Computed values

crystal	system	functional	remark	result
HF on a (2×2)-O overlayer at fcc hollows on Ir(111), θ_O = 1/4 ML	molecularly adsorbed at 0.98 per nm²	r2SCAN+rVV10	at best metastable, as a reacted form is lower in r2SCAN+rVV10	deformation energy of the surface 0.04 eV; deformation energy of the adsorbate 0.01 eV; interaction energy of the deformed adsorbate and surface -0.44 eV; nonlocal dispersion term of the adsorption energy -0.12 eV; zero-point energy change on adsorption 0.06 eV; highest harmonic wavenumber of the adsorbate 3709 cm-1
complex formation step NH<sub>3</sub> + [Ru(NH<sub>3</sub>)(H<sub>2</sub>O)<sub>5</sub>]³⁺ ⇌ [Ru(NH<sub>3</sub>)<sub>2</sub>(H<sub>2</sub>O)<sub>4</sub>]³⁺ + H<sub>2</sub>O in aqueous medium	-	ωB97M-V/C-PCM//B3LYP-D4 with no outer waters	the same calculation in ωB97M-V/SMD missed its lab check	log10 of the binding constant at 25 °C 13.1
shorted FeCAP made of (111)-oriented Pca21 Hf<sub>0.5</sub>Zr<sub>0.5</sub>O<sub>2</sub> and Ru(0001) electrodes	6 cation planes thick, ordered alloy, hcp Ru strained to fit the film, abrupt single-domain model, polarization counted from cubic fluorite, with Y in place of all the outermost cations and 1/2 O removed for each outermost cation at its top interface, polarized away from the top interface	RPBE on r2SCAN+rVV10 geometries	not checked against measurements	shift of the top interface's electron barrier from the stoichiometric interface's 0.68 eV
polar o-phase of HfO<sub>2</sub> (Pca2₁)	(111)-oriented film, ε = +2% (biaxial), monodomain, x1 along the long cell axis, x3 along P referenced to fluorite	DFT-r2SCAN	not checked against measurements	piezoelectric constant d33,f of a clamped film (along its normal) -1.33 pm/V
H<sub>2</sub>O on unpassivated NiAl(110)	molecularly adsorbed at 1.08 per nm²	RPBE	the same calculation in r2SCAN+rVV10 missed its lab check	adsorption energy (negative if bound) -0.22 eV
Si-terminated fluorite CoSi2(111) under a thin melt-quenched Si3N4 layer	48 at./nm² overlayer, 2-sample average, terminating plane 0.77 Å above the next (Co) plane as cut, in-plane cell area 147 Å²	LAK + Boltzmann transport	the same calculation in r2SCAN missed its lab check on pure metals; a learned potential made the layer	diffuseness 1 - p of electron scattering (share of drift momentum lost, 0 if specular) 0.800; added resistivity times thickness per surface of a thick film 15.24 μΩ cm nm
isolated system of one neutral rubidium atom and one neutral strontium atom	state: lowest found, energy reference: free atoms	scalar-relativistic LDA	not checked against measurements	interaction energy (2.2 Å apart) 4.399 eV; interaction energy (2.4 Å apart) 2.736 eV; interaction energy (2.6 Å apart) 1.818 eV; interaction energy (2.8 Å apart) 1.266 eV; interaction energy (3 Å apart) 0.896 eV; interaction energy (3.25 Å apart) 0.414 eV
amorphous In-Ga-Zn oxide (In:Ga:Zn = 1:1:4)	In atom (bonded to 4 O and 1 H; to 5 O without the defect; 2.20 Å from the defect) at an O vacancy holding one H (charge +1; as H on metal; the missing O was bonded to 1 In and 3 Zn; nearest metals Zn at 1.7 Å, Zn at 1.9 Å, In at 2.2 Å, Zn at 2.5 Å and Ga at 3.6 Å)	HSE06 on r2SCAN geometries	such values missed their lab check, which had only other elements; a learned potential made the glass	quadrupole coupling C_Q of ¹¹⁵In -254 MHz
polar orthorhombic (Pca21) ZrO<sub>2</sub> with Ca on 3.12% of the cation sites and compensating vacancies on 1.56% of the O sites	0 GPa, one Zr<sub>31</sub>CaO<sub>63</sub> quasirandom supercell, spatially uniform +P to −P switching, cross-plane oxygen motion through Pbcm	DFT (LDA)	not checked against measurements	switching barrier 133.3 meV per formula unit; energy of the reversed state relative to the start, with the dopants left in place -0.1 meV per formula unit; spontaneous polarization (half the charge switched along c) 65.4 μC/cm²
polar tetragonal (P4mm) PbTiO<sub>3</sub>(001) slab between the (001) faces of two short-circuited platinum electrodes	17 cation planes thick, ending in PbO, fcc Pt strained to fit the film, abrupt single-domain model, with Ca in place of all the outermost cations at its top interface, at the top electrode	PBEsol on r2SCAN+rVV10 geometries	the same calculation in r2SCAN+rVV10 missed its lab check; carriers spilled into the film in r2SCAN+rVV10, so barriers and fields reflect a pinned band edge, not the interface; includes any change in the interface's bonding	change in the electron barrier on polarization switching (pointing away from the electrode minus toward it) 1.62 eV
EI fragmentation HC<sub>3</sub>N + e⁻ → [CH]⁺ + NCC + 2e⁻ (gas phase)	parent molecule: cyanoacetylene	r2SCAN-D4//ωB97X-D3(BJ)	-	thermochemical threshold energy at 0 K 20.22 eV
clean β-Si<sub>3</sub>N<sub>4</sub>(0001) slab	surface Si atom (bonded to 3 N, and to S of the adsorbate; 0.3 Å below the adsorbate-free surface's top heavy atom) beside reacted EtSH (split into C2H5S (on N and Si) and H (on Si)), areal coverage of 0.67 per square nanometer	r2SCAN+rVV10	the surface is metastable, as it has a lower form; other products may be lower	shortest bond length Si-N 1.62 Å; longest bond length Si-N 1.80 Å; bond length Si-S (to the adsorbate) 2.36 Å
gas-phase reaction cyclo[C(CH2CH3)CH2CH2CH2CH2CH] → cyclo[C(CHCH2)CH2CH2CH2CH2CH] + H2	-	CCSD(T)//PBE0-D3(BJ)	not checked against measurements	reaction enthalpy at 298 K 111.1 kJ/mol
gaseous ZnEt(CF3)⁺	doublet, cation of: ethyl(trifluoromethyl)zinc	ωB97X-D3(BJ)	-	zero-point energy 2.070 eV
bare Ru(0001)	tetrakis(dimethylamido)hafnium adsorbed on a full inhibitor layer of benzotriazole (bound by benzotriazole → C6H5N3*; 1.9 per nm²), less one molecule per cell,, 1.57 nm² cell, gas at 10 Pa	transition-state theory on rev-vdW-DF2//r2SCAN+rVV10	not checked against measurements; with estimated vibrations	log10 of the equilibrium fractional coverage by the intact molecule, ignoring reactions (250 °C) -0.2
unsupported 5-cation-layer ZrO<sub>2</sub> (-111) slab cleaved from the monoclinic P21/c phase	both in-plane lattice parameters strained by -3%, bare faces	r2SCAN+rVV10	not checked against measurements	mean bond length of O bound to 2 cations (at the surface) 1.97 Å; mean Bader charge of O bound to 2 cations (at the surface) -1.21 e; mean bond length of O bound to 3 cations (at the surface) 2.12 Å; mean Bader charge of O bound to 3 cations (at the surface) -1.33 e; mean bond length of O bound to 4 cations (at the surface) 2.17 Å; mean Bader charge of O bound to 4 cations (at the surface) -1.36 e